Relaxed structures from a DFT study of Re on Si's site at the perfect 60° dislocation in Si (Fd-3m)

They can include metastable forms and reference structures, such as a clean host or a free molecule. Learned potentials proposed many of the starting structures, and made any amorphous part.

The defect in the dipole's cell (ReSi575, charge +1), relaxed in r2SCAN with forces of up to 0.13 eV/Å left:
576
Lattice="18.2425 -18.9558 -1.0481 21.6862 18.9558 0.6063 0 0 15.3992" pbc="T T T"
Si 23.828 -0.377 -0.18
Si 17.631 -2.76 -0.065
Si 19.815 -16.205 0.015
Si 22.103 -15.404 0.025
Si 20.059 -6.713 0.048
Si 22.274 -5.912 0.044
Si 15.481 -3.595 0.005
Si 22.121 -3.543 -0.039
Si 24.339 -2.719 -0.021
Si 15.473 -15.431 0.072
Si 15.637 -13.079 0.138
Si 22.275 -13.034 0.072
Si 24.549 -12.269 0.111
Si 17.845 -12.249 0.091
Si 17.897 -9.887 0.107
Si 24.598 -9.872 0.106
Si 20.109 -9.079 0.081
Si 13.506 -6.826 0.147
Si 26.85 -6.643 0.112
Si 15.648 -5.946 0.086
Si 29.112 -3.307 0.101
Si 11.298 -3.178 0.144
Si 13.551 -9.142 0.178
Si 26.854 -9.071 0.162
Si 29.102 -5.76 0.17
Si 11.352 -9.869 0.347
Si 10.889 -0.929 0.332
Si 31.521 -2.604 0.366
Si 32.085 -0.252 0.435
Si 9.131 -6.146 0.481
Si 38.77 -0.425 0.519
Si 34.411 0.424 0.525
Si 6.915 -6.79 0.601
Si 9.143 -3.859 0.588
Si 34.934 2.743 0.734
Si 4.986 -2.749 0.757
Si 30.827 3.896 0.926
Si 33.048 6.783 0.891
Si 5.426 -0.413 0.973
Si 7.703 0.309 1.041
Si 1.127 0.409 0.979
Si 30.831 6.172 1.034
Si 8.398 2.618 1.134
Si 28.608 9.857 1.133
Si 28.701 3.151 1.33
Si 10.842 3.289 1.34
Si 10.843 5.743 1.293
Si 26.482 6.736 1.272
Si 13.09 9.059 1.309
Si 26.423 9.082 1.269
Si 24.303 13.058 1.344
Si 17.679 5.913 1.426
Si 24.319 5.906 1.359
Si 13.096 6.633 1.355
Si 19.891 6.709 1.421
Si 19.838 9.072 1.394
Si 15.343 9.865 1.371
Si 22.051 9.871 1.366
Si 22.097 12.232 1.391
Si 15.388 12.262 1.371
Si 17.661 13.024 1.412
Si 24.455 15.412 1.42
Si 29.264 0.853 1.451
Si 15.624 2.725 1.49
Si 22.299 2.745 1.534
Si 17.832 3.547 1.507
Si 24.458 3.547 1.462
Si 17.821 15.394 1.464
Si 20.107 16.186 1.478
Si 13.976 -0.457 1.672
Si 20.535 -0.417 1.718
Si 27.259 -0.331 1.672
Si 16.115 0.388 1.657
Si 22.709 0.409 1.731
Si 18.76 -3.567 1.876
Si 25.559 -3.488 1.935
Si 14.379 -2.806 1.925
Si 20.946 -2.76 1.863
Si 16.51 -16.24 1.975
Si 18.75 -15.403 1.95
Si 18.93 -13.04 2.005
Si 21.17 -12.237 1.998
Si 21.225 -9.867 2.006
Si 16.807 -9.092 2.039
Si 23.464 -9.076 2.02
Si 16.745 -6.74 2.012
Si 23.43 -6.693 1.981
Si 18.93 -5.925 1.965
Si 25.668 -5.878 2.016
Si 12.365 -3.903 2.048
Si 27.827 -2.639 1.976
Si 14.597 -12.249 2.076
Si 14.624 -9.915 2.1
Si 27.977 -9.92 2.106
Si 30.233 -6.618 2.126
Si 12.44 -6.185 2.124
Si 32.519 -5.873 2.245
Si 10.244 -9.157 2.309
Si 32.639 -3.483 2.284
Si 10.234 -6.857 2.369
Si 34.979 -2.757 2.352
Si 35.45 -0.42 2.435
Si 5.866 -5.967 2.548
Si 8.123 -2.953 2.548
Si 37.735 0.382 2.457
Si 31.355 0.729 2.459
Si 5.935 -3.639 2.649
Si 33.998 3.641 2.693
Si 10.842 -0.895 2.778
Si 31.793 3.001 2.799
Si 34.081 5.966 2.789
Si 2.175 -0.402 2.903
Si 4.465 0.403 2.94
Si 8.562 -0.67 2.962
Si 4.949 2.74 2.997
Si 29.723 6.848 2.992
Si 29.701 9.147 3.043
Si 7.297 3.464 3.061
Si 7.421 5.856 3.092
Si 27.575 6.012 3.205
Si 9.71 6.599 3.195
Si 11.966 9.902 3.215
Si 25.326 9.899 3.194
Si 25.353 12.236 3.243
Si 12.149 2.624 3.32
Si 14.288 5.876 3.301
Si 21.014 5.916 3.348
Si 16.522 6.693 3.338
Si 23.207 6.71 3.29
Si 16.483 9.073 3.304
Si 23.146 9.068 3.276
Si 18.722 9.861 3.319
Si 18.771 12.23 3.333
Si 21.012 13.026 3.327
Si 25.55 2.772 3.4
Si 14.397 3.494 3.379
Si 21.173 3.56 3.441
Si 27.64 3.674 3.354
Si 21.183 15.387 3.391
Si 23.427 16.214 3.372
Si 12.69 0.306 3.5
Si 18.991 2.748 3.454
Si 17.222 -0.424 3.625
Si 19.385 0.401 3.614
Si 26.121 0.474 3.615
Si 23.942 -0.4 3.653
Si 15.492 -3.6 3.85
Si 22.114 -3.554 3.809
Si 17.639 -2.766 3.791
Si 24.333 -2.745 3.829
Si 19.817 -16.203 3.864
Si 15.478 -15.43 3.918
Si 22.099 -15.398 3.873
Si 22.273 -13.031 3.921
Si 17.851 -12.251 3.942
Si 20.108 -9.084 3.93
Si 20.056 -6.718 3.895
Si 15.647 -5.954 3.942
Si 22.27 -5.922 3.893
Si 11.221 -2.995 3.857
Si 15.643 -13.075 3.982
Si 24.546 -12.267 3.958
Si 17.897 -9.889 3.957
Si 24.596 -9.873 3.954
Si 26.853 -9.076 4.012
Si 26.846 -6.65 3.966
Si 29.099 -5.771 4.027
Si 29.101 -3.321 3.977
Si 13.553 -9.176 4.057
Si 13.518 -6.867 4.051
Si 11.346 -9.895 4.202
Si 31.523 -2.658 4.212
Si 9.139 -6.093 4.321
Si 6.924 -6.748 4.447
Si 9.136 -3.795 4.414
Si 38.777 -0.431 4.372
Si 32.142 -0.344 4.353
Si 34.448 0.406 4.382
Si 5.009 -2.751 4.622
Si 34.938 2.74 4.587
Si 33.028 6.754 4.746
Si 1.113 0.412 4.822
Si 30.805 3.805 4.795
Si 5.52 -0.424 4.864
Si 30.813 6.1 4.874
Si 7.868 0.288 4.979
Si 8.428 2.624 4.995
Si 28.602 9.901 4.986
Si 10.848 5.747 5.148
Si 26.436 6.838 5.093
Si 26.404 9.153 5.106
Si 10.856 3.297 5.199
Si 24.305 5.935 5.217
Si 13.1 6.635 5.206
Si 13.091 9.061 5.161
Si 19.839 9.074 5.245
Si 15.347 9.862 5.222
Si 22.054 9.871 5.212
Si 22.098 12.233 5.241
Si 15.392 12.255 5.225
Si 24.311 13.048 5.196
Si 15.612 2.725 5.337
Si 28.724 2.976 5.315
Si 24.45 3.581 5.312
Si 17.677 5.911 5.276
Si 19.891 6.709 5.271
Si 17.665 13.018 5.263
Si 17.828 15.384 5.318
Si 24.468 15.408 5.279
Si 20.109 16.181 5.328
Si 22.302 2.749 5.373
Si 17.826 3.543 5.359
Si 13.844 -0.501 5.495
Si 20.559 -0.415 5.54
Si 16.01 0.377 5.492
Si 22.728 0.407 5.527
Si 27.267 -0.328 5.629
Si 18.765 -3.57 5.729
Si 20.948 -2.761 5.712
Si 16.517 -16.237 5.825
Si 18.756 -15.406 5.804
Si 23.421 -6.706 5.833
Si 18.936 -5.929 5.816
Si 12.293 -3.733 5.811
Si 25.545 -3.511 5.788
Si 14.382 -2.809 5.762
Si 27.794 -2.647 5.841
Si 18.932 -13.045 5.858
Si 14.605 -12.271 5.929
Si 21.17 -12.243 5.851
Si 21.221 -9.873 5.858
Si 16.809 -9.094 5.889
Si 23.46 -9.086 5.872
Si 16.752 -6.739 5.862
Si 12.392 -6.058 5.94
Si 25.656 -5.894 5.871
Si 14.637 -9.946 5.959
Si 27.977 -9.919 5.958
Si 30.233 -6.62 5.982
Si 10.246 -9.137 6.148
Si 32.522 -5.88 6.099
Si 32.645 -3.494 6.147
Si 10.225 -6.836 6.208
Si 34.987 -2.763 6.205
Si 35.475 -0.43 6.302
Si 37.752 0.381 6.314
Si 31.375 0.661 6.304
Si 5.881 -5.954 6.407
Si 8.184 -2.949 6.423
Si 29.093 0.884 6.395
Si 5.979 -3.624 6.515
Si 34.006 3.632 6.551
Si 34.085 5.957 6.638
Si 2.14 -0.4 6.742
Si 31.819 2.947 6.656
Si 4.417 0.413 6.754
Si 4.942 2.744 6.841
Si 29.713 6.862 6.816
Si 8.763 -0.724 6.92
Si 7.293 3.477 6.902
Si 7.417 5.864 6.938
Si 29.706 9.16 6.876
Si 27.508 6.178 7.029
Si 9.708 6.603 7.044
Si 27.571 3.899 7.111
Si 23.201 6.729 7.146
Si 23.145 9.082 7.132
Si 11.966 9.902 7.067
Si 25.329 9.905 7.064
Si 25.364 12.243 7.105
Si 12.153 2.594 7.179
Si 25.566 2.787 7.23
Si 14.395 3.484 7.233
Si 14.287 5.869 7.153
Si 21.016 5.915 7.199
Si 16.521 6.691 7.191
Si 16.482 9.073 7.159
Si 18.721 9.861 7.172
Si 18.768 12.23 7.19
Si 21.009 13.023 7.179
Si 21.171 15.386 7.246
Si 23.411 16.213 7.216
Si 18.996 2.747 7.302
Si 21.18 3.556 7.287
Si 17.223 -0.419 7.436
Si 12.753 0.28 7.424
Si 19.401 0.4 7.438
Si 25.963 0.435 7.449
Si 23.824 -0.406 7.496
Si 17.631 -2.76 7.635
Si 19.814 -16.208 7.723
Si 22.101 -15.407 7.73
Si 20.053 -6.723 7.749
Si 22.264 -5.927 7.745
Si 15.481 -3.596 7.705
Si 22.109 -3.562 7.659
Si 24.316 -2.741 7.675
Si 15.489 -15.436 7.773
Si 15.644 -13.084 7.839
Si 22.273 -13.038 7.776
Si 17.848 -12.252 7.792
Si 24.548 -12.274 7.813
Si 17.895 -9.892 7.808
Si 24.596 -9.878 7.808
Si 20.105 -9.087 7.782
Si 13.505 -6.828 7.845
Si 26.845 -6.652 7.818
Si 15.647 -5.948 7.786
Si 29.095 -3.312 7.827
Si 11.299 -3.174 7.843
Si 13.548 -9.146 7.876
Si 26.852 -9.078 7.864
Si 29.097 -5.765 7.879
Si 11.348 -9.874 8.043
Si 10.89 -0.925 8.031
Si 31.529 -2.642 8.063
Si 9.131 -6.138 8.182
Si 32.204 -0.337 8.222
Si 6.915 -6.777 8.302
Si 9.145 -3.853 8.289
Si 38.754 -0.425 8.258
Si 34.479 0.394 8.254
Si 34.96 2.726 8.432
Si 4.985 -2.748 8.458
Si 30.793 3.855 8.605
Si 33.036 6.777 8.581
Si 5.423 -0.412 8.674
Si 7.701 0.309 8.741
Si 1.117 0.405 8.697
Si 30.821 6.138 8.696
Si 29.032 0.935 8.843
Si 8.396 2.618 8.834
Si 28.599 9.874 8.835
Si 28.635 3.182 9.022
Si 10.842 3.289 9.04
Si 10.843 5.743 8.994
Si 26.43 6.829 8.994
Si 13.091 9.057 9.011
Si 26.4 9.144 8.989
Si 24.305 13.056 9.045
Si 24.456 3.584 9.14
Si 17.682 5.913 9.127
Si 24.295 5.936 9.069
Si 13.098 6.632 9.055
Si 19.894 6.71 9.121
Si 19.839 9.074 9.095
Si 15.345 9.866 9.078
Si 22.052 9.874 9.067
Si 22.096 12.234 9.093
Si 15.388 12.264 9.088
Si 17.662 13.025 9.122
Si 24.454 15.411 9.121
Si 15.627 2.725 9.19
Si 22.308 2.748 9.226
Si 17.836 3.547 9.208
Si 17.818 15.395 9.188
Si 20.105 16.185 9.189
Si 13.98 -0.456 9.371
Si 20.535 -0.414 9.41
Si 27.177 -0.303 9.395
Si 16.121 0.389 9.357
Si 22.709 0.406 9.409
Si 18.76 -3.568 9.576
Si 25.545 -3.498 9.632
Si 14.381 -2.806 9.625
Si 20.944 -2.76 9.561
Si 16.499 -16.243 9.691
Si 18.743 -15.407 9.658
Si 18.926 -13.045 9.71
Si 21.166 -12.242 9.701
Si 21.221 -9.873 9.707
Si 16.801 -9.097 9.738
Si 23.459 -9.082 9.722
Si 16.743 -6.744 9.712
Si 23.423 -6.701 9.682
Si 18.927 -5.928 9.666
Si 25.656 -5.884 9.717
Si 12.366 -3.902 9.748
Si 27.786 -2.613 9.681
Si 14.585 -12.261 9.77
Si 14.618 -9.924 9.797
Si 27.976 -9.921 9.809
Si 30.231 -6.625 9.83
Si 12.44 -6.184 9.823
Si 10.244 -9.157 10.004
Si 32.51 -5.861 9.961
Si 32.611 -3.464 10.02
Si 31.116 0.699 10.032
Si 10.235 -6.857 10.067
Si 34.956 -2.749 10.07
Si 8.124 -2.95 10.249
Si 35.382 -0.407 10.229
Si 37.692 0.383 10.202
Si 5.866 -5.964 10.252
Si 5.937 -3.637 10.351
Si 31.785 2.919 10.438
Si 33.979 3.612 10.368
Si 10.844 -0.894 10.477
Si 34.068 5.942 10.471
Si 2.176 -0.404 10.613
Si 4.467 0.402 10.645
Si 8.564 -0.668 10.662
Si 4.949 2.739 10.701
Si 29.724 6.84 10.661
Si 29.705 9.142 10.73
Si 7.297 3.463 10.763
Si 7.421 5.855 10.794
Si 27.551 6.079 10.894
Si 9.71 6.598 10.896
Si 11.966 9.899 10.915
Si 25.317 9.922 10.92
Si 12.151 2.624 11.019
Si 27.618 3.761 11.041
Si 14.29 5.875 11.001
Si 16.524 6.692 11.04
Si 23.2 6.723 11.002
Si 16.484 9.072 11.009
Si 23.142 9.078 10.986
Si 18.723 9.859 11.022
Si 18.772 12.228 11.04
Si 25.349 12.252 10.959
Si 21.014 13.025 11.032
Si 25.555 2.783 11.067
Si 14.399 3.493 11.079
Si 21.183 3.56 11.136
Si 21.014 5.917 11.053
Si 21.183 15.386 11.099
Si 23.428 16.211 11.077
Si 12.693 0.306 11.199
Si 18.999 2.748 11.156
Si 17.228 -0.423 11.326
Si 19.394 0.401 11.314
Si 26.072 0.472 11.306
Si 23.911 -0.39 11.351
Si 22.116 -3.552 11.508
Si 17.64 -2.767 11.492
Si 24.33 -2.731 11.526
Si 19.815 -16.203 11.568
Si 15.44 -15.437 11.621
Si 22.098 -15.398 11.576
Si 22.272 -13.031 11.623
Si 17.837 -12.256 11.642
Si 20.104 -9.085 11.63
Si 20.055 -6.719 11.595
Si 15.644 -5.958 11.641
Si 22.268 -5.919 11.593
Si 15.492 -3.602 11.551
Si 11.222 -2.995 11.557
Si 15.624 -13.082 11.681
Si 24.545 -12.267 11.659
Si 17.891 -9.893 11.657
Si 24.594 -9.874 11.655
Si 26.848 -9.075 11.713
Si 13.514 -6.873 11.75
Si 26.839 -6.649 11.666
Si 29.088 -5.774 11.721
Si 29.084 -3.333 11.66
Si 13.547 -9.186 11.754
Si 11.34 -9.912 11.894
Si 31.451 -2.591 11.922
Si 9.141 -6.095 12.02
Si 6.927 -6.755 12.145
Si 9.136 -3.797 12.113
Si 38.773 -0.43 12.087
Si 31.748 -0.201 12.143
Si 34.215 0.437 12.127
Si 5.012 -2.751 12.324
Si 34.888 2.731 12.29
Si 30.853 3.76 12.441
Si 33.022 6.732 12.43
Si 1.11 0.413 12.528
Si 30.807 6.065 12.531
Si 5.528 -0.425 12.564
Si 7.874 0.288 12.679
Si 8.432 2.624 12.695
Si 28.611 9.89 12.68
Si 10.849 5.747 12.848
Si 26.444 6.838 12.804
Si 26.41 9.158 12.824
Si 28.788 2.852 12.853
Si 10.858 3.296 12.898
Si 24.31 5.936 12.922
Si 13.101 6.634 12.906
Si 13.092 9.059 12.86
Si 19.838 9.071 12.948
Si 15.344 9.865 12.925
Si 22.052 9.871 12.92
Si 22.099 12.233 12.947
Si 15.389 12.26 12.93
Si 24.31 13.054 12.909
Si 15.614 2.724 13.037
Si 24.468 3.58 12.985
Si 17.677 5.908 12.978
Si 19.89 6.706 12.975
Si 17.662 13.02 12.967
Si 17.818 15.388 13.025
Si 24.471 15.411 12.986
Si 20.103 16.183 13.031
Si 22.313 2.757 13.076
Si 17.83 3.54 13.058
Si 13.845 -0.502 13.194
Si 27.291 -0.256 13.246
Si 16.013 0.376 13.192
Si 22.728 0.418 13.233
Si 20.562 -0.411 13.253
Si 18.767 -3.57 13.431
Si 20.952 -2.758 13.412
Si 16.496 -16.235 13.521
Si 18.743 -15.405 13.501
Si 23.432 -6.687 13.532
Si 18.935 -5.928 13.516
Si 12.293 -3.735 13.511
Si 25.571 -3.458 13.483
Si 14.381 -2.81 13.462
Si 27.827 -2.578 13.511
Si 18.926 -13.042 13.556
Si 14.584 -12.28 13.629
Si 21.168 -12.238 13.55
Si 21.224 -9.866 13.557
Si 16.803 -9.097 13.588
Si 23.464 -9.073 13.571
Si 16.751 -6.741 13.562
Si 12.393 -6.06 13.639
Si 25.667 -5.859 13.569
Si 14.629 -9.952 13.658
Si 27.977 -9.917 13.656
Si 30.232 -6.619 13.674
Si 10.255 -9.144 13.844
Si 32.512 -5.856 13.793
Si 32.614 -3.457 13.832
Si 10.227 -6.84 13.905
Si 34.963 -2.745 13.899
Si 35.397 -0.401 13.973
Si 37.707 0.388 14.003
Si 5.884 -5.961 14.106
Si 8.185 -2.952 14.122
Si 5.982 -3.63 14.215
Si 30.743 0.803 14.182
Si 33.951 3.615 14.25
Si 34.059 5.941 14.336
Si 2.155 -0.399 14.436
Si 31.75 2.934 14.381
Si 4.427 0.414 14.451
Si 4.947 2.745 14.54
Si 29.778 6.846 14.501
Si 8.764 -0.727 14.62
Si 7.296 3.478 14.602
Si 7.419 5.865 14.638
Si 29.717 9.151 14.57
Re 28.335 1.423 14.716
Si 27.6 6.119 14.676
Si 9.71 6.604 14.743
Si 27.58 3.801 14.824
Si 23.148 9.075 14.835
Si 11.966 9.903 14.764
Si 25.334 9.896 14.776
Si 25.368 12.238 14.813
Si 12.152 2.592 14.878
Si 25.556 2.773 14.92
Si 14.395 3.483 14.932
Si 14.285 5.868 14.853
Si 21.018 5.914 14.903
Si 16.519 6.688 14.89
Si 23.207 6.719 14.851
Si 16.48 9.069 14.856
Si 18.718 9.858 14.871
Si 18.768 12.226 14.886
Si 21.008 13.022 14.879
Si 21.175 15.383 14.941
Si 23.412 16.217 14.917
Si 18.998 2.747 15.003
Si 21.183 3.556 14.988
Si 17.223 -0.419 15.14
Si 12.752 0.278 15.123
Si 19.4 0.4 15.145
Si 26.015 0.352 15.091
